Computed values

We ran LDA on substitutional Ag on the Ge site (Ag_Ge) in Ge2N2O [Cm] (1 in 12) and found that its total spin moment per cell is 0.999 μ_B and its highest spin magnetic moment among all atomic sites is 0.279 μ_B.
When substitutional Sb on the Te site (Sb_Te) (site 2 of 3) in ordered ZnS0.25Te0.75 [R3m] (1 in 12) is calculated with LDA (remark: doubtful), the total spin moment per cell is 0.482 μ_B and the highest spin magnetic moment among all atomic sites is 0.180 μ_B.
We ran r2SCAN on substitutional Cd on the Al site (Cd_Al) in titanite-type CaAlTaO5 (1 in 4) and found that its total spin moment per cell is 1 μ_B and its highest spin magnetic moment among all atomic sites is 0.254 μ_B.
We ran PBEsol on substitutional Hf on the Gd site (Hf_Gd) in GdNiSb [F-43m] (1 in 8) (remark: doubtful: the k-mesh, or the interpolation on it, may be too coarse) and found that its total spin moment per cell is 48.89 μ_B.